harmonic transition-state theory on RPBE//rev-vdW-DF2 run on reaction Mo(CH3C(CH2)(CH3)N)((CH3)3CN)(N(CH3)2)2* → Mo((CH3)3CN)(N(CH3)2)2* + CH3C(CH2)(CH3)N* on Si-terminated hexagonal MoSi2(10-11) (remark: the saddle has no imaginary mode on a rigid slab; the barrier may be too low, as DFT didn't follow the whole path) finished: log10 k_fwd (s⁻¹) at 200 °C = 12.9, log10 k_fwd (s⁻¹) at 300 °C = 13.1, log10 k_fwd (s⁻¹) at 400 °C = 13.1, log10 k_b (s⁻¹ per site, unit coverages) at 300 °C = 1.5